| Crystal | System | Functional | Remark | Enthalpy change of the reaction at 298 K [eV] |
|---|---|---|---|---|
| the reaction MoOCl4(g) + 4/3 NH3(g) → Mo(s) + 2/3 N2(g) + 1/2 O2(g) + 4 HCl(g) | - | CCSD(T) with measured sublimation enthalpies | - | 2.30 |
| reaction Rh(MeCp)(chd)(g) → Rh(s) + chd(g) + cyclo[C(CH2)CHCHCHCH](g) + 1/2 H2(g) | chd: 1,3-cyclohexadiene | ωB97M-V with measured sublimation enthalpies | this method missed its lab check | 0.86 |
| the reaction Ru(acac)3(g) + 3/2 SiH(CH3)3(g) → Ru(s) + 3/2 SiH3OC(CH3)(CHC(CH3)(O))(g) + 21/4 C2H4(g) + 3/2 CO2(g) | acac: acetylacetonate | ωB97M(2) with measured sublimation enthalpies | the same calculation in ωB97M-V missed its lab check | 4.53 |
| reaction Ni(iPr-dad)2(g) + SiCl4(g) + 2 H2(g) → NiSi(s) + 2 CH3C(CH2)NH2(g) + 2 CH2CNH(g) + 3 C2H4(g) + 4 HCl(g) | iPr-dad: 1,4-diisopropyl-1,4-diazabutadiene | ωB97M-V with measured sublimation enthalpies and rev-vdW-DF2's formation energy of the solid | this method missed its lab check | 7.27 |
| reaction Sc(acac)3(g) + 6 Al(C2H5)3(g) → Al3Sc(s) + 3 Al(C2H5)2(acac)(g) + 12 C2H4(g) + 6 H2(g) | acac: acetylacetonate | ωB97M(2) with measured sublimation enthalpies and rev-vdW-DF2's formation energy of the solid | the same calculation in ωB97M-V missed its lab check | 7.94 |
| reaction 1/2 [Cu(iPr-amd)]2(g) + 3 Al(CH3)3(g) + 7/2 H2(g) → CuAl2(s) + Al(iPr-amd)(CH3)2(g) + 7 CH4(g) | iPr-amd: N,N'-diisopropylacetamidinate | ωB97M-V with measured sublimation enthalpies and rev-vdW-DF2's formation energy of the solid | this method missed its lab check | -6.43 |
| net ALD reaction WF6(g) + 7/4 Si2H6(g) → WSi2(s) + 21/4 H2(g) + 3/2 SiF4(g) | - | ωB97M-V with measured sublimation enthalpies and rev-vdW-DF2's formation energy of the solid | this method missed its lab check | -7.87 |
| reaction Ti(C6H6)2(g) + 1/2 [AlCl3]2(g) + 3/2 H2(g) → TiAl(s) + 2 C6H6(g) + 3 HCl(g) | - | ωB97M-V with measured sublimation enthalpies and rev-vdW-DF2's formation energy of the solid | this method missed its lab check | 2.18 |
| reaction Nb(CH3O)5(g) + 4 SiH3Cl(g) → NbSi2(s) + 2 SiCl2(g) + 5 CO(g) + 27/2 H2(g) | - | ωB97M-V with measured sublimation enthalpies and rev-vdW-DF2's formation energy of the solid | this method missed its lab check | 8.46 |
| reaction 1/6 AlH3(N(CH3)3)(g) + IrCl(CO)3(g) → Ir(s) + 1/6 AlCl3(g) + 1/6 N(CH3)3(g) + 3 CO(g) + 1/2 HCl(g) | - | ωB97M-V with measured sublimation enthalpies | this method missed its lab check | 0.55 |
| the reaction 3 MoO2Cl2(g) + SiCl4(g) + 11 H2(g) → Mo3Si(s) + 10 HCl(g) + 6 H2O(g) | - | ωB97M-V with measured sublimation enthalpies and rev-vdW-DF2's formation energy of the solid | this method missed its lab check | -1.84 |
| reaction Pt(CH3)3Cp(g) + SiH3CH3(g) → PtSi(s) + CpH(g) + 2 C2H4(g) + 3 H2(g) | - | CCSD(T) with measured sublimation enthalpies and rev-vdW-DF2's formation energy of the solid | - | -0.90 |
| the reaction 3 Ir(acac)3(g) + 7/2 H2(g) + 5 SiH4(g) → Ir3Si5(s) + 9 CH3CHCH2(g) + 9 CH2CO(g) + 9 H2O(g) | acac: acetylacetonate | ωB97M(2) with measured sublimation enthalpies and rev-vdW-DF2's formation energy of the solid | the same calculation in ωB97M-V missed its lab check | 3.89 |
| reaction Ti(C6H6)2(g) + 3/2 [Al(N(CH3)2)3]2(g) → Al3Ti(s) + 2 C6H6(g) + 9 CH3NCH2(g) + 9/2 H2(g) | - | ωB97M(2) with measured sublimation enthalpies and rev-vdW-DF2's formation energy of the solid | the same calculation in ωB97M-V missed its lab check | 14.11 |
| gas-to-solid reaction forming one TiSi2(s) from TiBr4(g) and 2 Si2H6(g), with 2 SiBr2(g) and 6 H2(g) as by-products | - | CCSD(T) with measured sublimation enthalpies and rev-vdW-DF2's formation energy of the solid | - | 1.76 |
| reaction Co(acac)2(g) + Al(CH3)3(g) → CoAl(s) + 9/5 CH2CCHCCH(g) + 4 CO(g) + 79/10 H2(g) | acac: acetylacetonate | ωB97M(2) with measured sublimation enthalpies and rev-vdW-DF2's formation energy of the solid | the same calculation in ωB97M-V missed its lab check | 11.34 |
| reaction Co(iPr-dad)2(g) + 3/2 SiH3Cl(g) → CoSi(s) + 2 CH3CH(CH3)NCCHNC(CH3)CH3(g) + 1/2 SiHCl3(g) + 4 H2(g) | iPr-dad: 1,4-diisopropyl-1,4-diazabutadiene | ωB97M(2) with measured sublimation enthalpies and rev-vdW-DF2's formation energy of the solid | the same calculation in ωB97M-V missed its lab check | 2.41 |
| reaction 3/2 [RhCl3]2(g) + 7 SiH4(g) → Rh3Si4(s) + 3 SiHCl3(g) + 25/2 H2(g) | - | ωB97M-V with measured sublimation enthalpies and rev-vdW-DF2's formation energy of the solid | this method missed its lab check | -20.57 |
| reaction 5 Al(CH3CH(CH2)CH3)3(g) + 2 Ni(CH2CHCH2)2(g) → Ni2Al3(s) + 2 Al(CH3CH(CH2)CH3)2(CH2CHCH2)(g) + 11 CH3C(CH2)CH3(g) + 2 CH3CCH(g) + 13/2 H2(g) | - | ωB97M-V with measured sublimation enthalpies and rev-vdW-DF2's formation energy of the solid | this method missed its lab check | 4.40 |
| reaction 2 Ni(CH2CHCH2)Cp(g) + SiH4(g) → Ni2Si(s) + 2 CpH(g) + 2 CH3CHCH2(g) | - | ωB97M(2) with measured sublimation enthalpies and rev-vdW-DF2's formation energy of the solid | the same calculation in ωB97M-V missed its lab check | -0.95 |
| the reaction Co(iPr-amd)2(g) + 2 SiH4(g) → CoSi2(s) + 2 CH3CCH(g) + 4 CH3CN(g) + C2H4(g) + 9 H2(g) | iPr-amd: N,N'-diisopropylacetamidinate | ωB97M(2) with measured sublimation enthalpies and rev-vdW-DF2's formation energy of the solid | the same calculation in ωB97M-V missed its lab check | 7.41 |
| reaction Ni(iPr-dad)2(g) + Si2H6(g) → NiSi2(s) + iPr-dad(g) + CH3CHCH2(g) + CH2CCH2(g) + 2 HCN(g) + 5 H2(g) | iPr-dad: 1,4-diisopropyl-1,4-diazabutadiene | ωB97M-V with measured sublimation enthalpies and rev-vdW-DF2's formation energy of the solid | this method missed its lab check | 3.42 |
| reaction IrH(PF3)4(g) + 2 SiH2I2(g) → IrSi(s) + SiI4(g) + 4 PF3(g) + 5/2 H2(g) | - | CCSD(T) with measured sublimation enthalpies and rev-vdW-DF2's formation energy of the solid | - | 0.99 |
| the reaction 2 TaBr5(g) + 13/2 [AlH(CH3)2]2(g) → Ta2Al(s) + 5 Al(CH3)3(g) + 4 Al(CH3)2Br(g) + 3 Al(CH3)Br2(g) + 13/2 H2(g) | - | CCSD(T) with measured sublimation enthalpies and rev-vdW-DF2's formation energy of the solid | - | -1.32 |
| reaction NiCl2(g) + H2(g) → Ni(s) + 2 HCl(g) | - | CCSD(T) with measured sublimation enthalpies | - | -1.35 |
| reaction MoCl5(g) + 2 SiCl4(g) + 13/2 H2(g) → MoSi2(s) + 13 HCl(g) | - | ωB97M-V with measured sublimation enthalpies and rev-vdW-DF2's formation energy of the solid | this method missed its lab check | 3.57 |